Task: estimate the r²SCAN result for model 2 of an O vacancy with added 2 H near the a-SiO2/a-InGaZnO4 interface (5.7 Å into the amorphous SiO2 from interface 1) (remark: one site in one model; the passivant doesn't stay bonded at the defect; includes a wider rearrangement of the stack; its depth differs with its charge; not checked against measurements).
Answer: passivation reaction energy at the midgap Fermi level of amorphous InGaZnO4, chemical potential set by H2 molecules (negative if exothermic) -0.76 eV